| formula | symmetry | theory | cell volume per atom [A^3/atom] |
|---|---|---|---|
| BaLaYSnOS | P4/mmm | r2SCAN+rVV10 | 26.9 |